Calculations on MgLa2TlN (space group P4/mmm) with HISS yield a volume of 23.9 Å^3/atom.
With r2SCAN, we obtain for Pd2Au8InSn (space group P-1) an enthalpy of formation of -0.15 eV per atom.
Calculations on SiSSe (space group Ima2) with rev-vdW-DF2 yield a calculated minimum vertical band gap of 2.278 eV.
Calculations on FeAl (space group Imma) (+3% (001) biaxial strain) with r2SCAN yield a longest center-to-vertex distance in the Fe coordination polyhedron of 3.228 angstrom and a lattice strain perpendicular to the (001) planes of -1.766 %.
With r2SCAN, we obtain for In4SnO8 (space group C2/m) ([001] axis strained by -2.4%, remaining dimensions unchanged) a minimum optical phonon frequency ω_min at the Γ point (imaginary modes negative) of 62.31 1/cm, a direction-averaged optical dielectric constant of 4.004 and a directionally averaged long-wavelength refractive index of 2.001.
With PBEsol, we obtain for Al2GaBAs4 (space group Pmm2) (remark: doubtful) a direction-averaged optical dielectric constant of 11.73 and a directionally averaged long-wavelength refractive index of 3.424.
Calculations on Mg2Cd3S5 (space group R-3m) (+1% biaxial strain in the (10-10) plane) with TASK yield a calculated energy band gap of 2.22 eV.
Calculations on Cd2SrBr6 (space group P-62m) with r2SCAN yield a volume of 28.0 Å^3/atom.
In experiments on AuSn4 (phase not stated), the formation enthalpy is -9.25 kcal/mol (298.15 K). With LDA, we obtain for eta-AuSn4 (space group Ccce) an enthalpy of formation of -0.09 eV per atom.
Calculations on NbSn2 (space group I4/mcm) with OFR2 yield a D(E) averaged from about 0.2 eV below to about 0.2 eV above E_F of 0.616 states/eV per atom.
Calculations on NbNi2 (space group Immm) with r²SCAN+rVV10 yield a D(E) averaged from about 0.2 eV below to about 0.2 eV above E_F of 0.697 states/eV per atom, a mean Fermi velocity ⟨v_F⟩ of 4.017 10⁵ m/s, an orientationally averaged unscreened plasma frequency of 5.223 eV and a ⟨ρλ⟩ (orientational average) of 8.401 10⁻¹⁶ Ω m².
Calculations on MgTi2Pt3 (space group P4/mmm) with LDA yield a D(E) averaged from about 0.2 eV below to about 0.2 eV above E_F of 0.848 states/eV per atom.